PBEsol run on ordered InP0.8Sb0.2 (#119), -2% uniaxial strain along [100] finished: unit-cell edge length c = 30.30 Å, mass density = 5.070 g cm⁻³, ⟨d_NN⟩ = 2.572 Å, shortest Sb–X distance (X in the first shell) = 2.751 Å, distance from antimony to the furthest atom in its first coordination sphere = 2.755 Å, mean strain normal to the load axis = 0.582 %
r2SCAN run on SnZrBa2O6 (#123), +0.5% uniaxial strain along [100] finished: unit-cell edge length c = 8.292 Å, mass density = 6.621 g cm⁻³, ⟨d_NN⟩ = 2.246 Å, shortest Ba–X distance (X in the first shell) = 2.922 Å, distance from barium to the furthest atom in its first coordination sphere = 2.973 Å, mean strain normal to the load axis = -0.110 %
PBEsol run on CuH (P63mc), +1% biaxial strain in the (10-10) plane finished: unit-cell edge length c = 4.544 Å, mass density = 6.824 g cm⁻³, ⟨d_NN⟩ = 1.716 Å, shortest H–X distance (X in the first shell) = 1.716 Å, distance from hydrogen to the furthest atom in its first coordination sphere = 1.727 Å, lattice strain perpendicular to the (10-10) planes = -1.171 %; vs measured: unstrained CuH (P63mc): density = 6.38 g/cm³ (298 K); unstrained CuH (wurtzite, P63mc): a = 2.899, c = 4.623 Å
PBE run on TaVC2 (#166), +2% biaxial strain in the (10-10) plane finished: unit-cell edge length c = 15.19 Å, mass density = 10.12 g cm⁻³, ⟨d_NN⟩ = 2.154 Å, shortest Ta–X distance (X in the first shell) = 2.206 Å, distance from tantalum to the furthest atom in its first coordination sphere = 2.228 Å, lattice strain perpendicular to the (10-10) planes = -1.107 %
PBE run on Ba2FeTaO6 (P4/mmm), spins alternating (100) planes finished: unit-cell edge length c = 8.061 Å, mass density = 7.272 g cm⁻³, ⟨d_NN⟩ = 2.163 Å
PBEsol run on boron subphosphide (#166), +2% biaxial strain in the (10-10) plane finished: unit-cell edge length c = 12.03 Å, mass density = 2.538 g cm⁻³, ⟨d_NN⟩ = 1.779 Å, shortest P–X distance (X in the first shell) = 1.910 Å, distance from phosphorus to the furthest atom in its first coordination sphere = 1.934 Å, lattice strain perpendicular to the (10-10) planes = -0.685 %; vs measured: unstrained B6P (rhombohedral, R-3m): a = 5.99, c = 11.84 Å, density = 2.6 g/cm³
PBE run on CrBaSb2 (#139), +2.4% uniaxial strain along [100] finished: unit-cell edge length c = 24.71 Å, mass density = 5.893 g cm⁻³, ⟨d_NN⟩ = 3.046 Å, shortest Sb–X distance (X in the first shell) = 2.738 Å, distance from antimony to the furthest atom in its first coordination sphere = 3.142 Å, mean strain normal to the load axis = -0.789 %
PBE run on CuAg6Co5 (#156), -1.2% biaxial strain in the (10-10) plane finished: unit-cell edge length c = 26.57 Å, mass density = 9.655 g cm⁻³, ⟨d_NN⟩ = 2.602 Å, shortest Cu–X distance (X in the first shell) = 2.711 Å, distance from copper to the furthest atom in its first coordination sphere = 2.757 Å, lattice strain perpendicular to the (10-10) planes = 1.014 %